At the r²SCAN+rVV10 level, a neutral Cr monovacancy in tetragonal Cr2 Ir9 Ni1 (P4/mmm) (48-atom cell) (remark: doubtful) shows a density of states within about 0.4 eV of the Fermi energy of 0.858 states/eV per atom, a degree of spin polarisation around E_F of 18.18 %, a total spin magnetic moment of the cell of 1.533 μ_B and a highest spin moment of any atom of 2.357 μ_B.